Compound; Space group; System; Theory; Result
ordered AlAs0.5Sb0.5; C2/m; substitutional germanium impurity at the antimony site, site fraction 1/18; optPBE-vdW; density of states N(E) averaged over approximately E_F ± 0.4 eV 0.374 states/eV per atom
Y8C2Bi3Sb; Amm2; -; GGA-PBEsol; "density of states N(E) averaged over approximately E_F ± 0.4 eV 0.694 states/eV per atom; energy of mixing ΔE_mix (reference states: Y4CSb2 and Y4CBi2, both in space group I4/mmm) 1.246 meV per atom"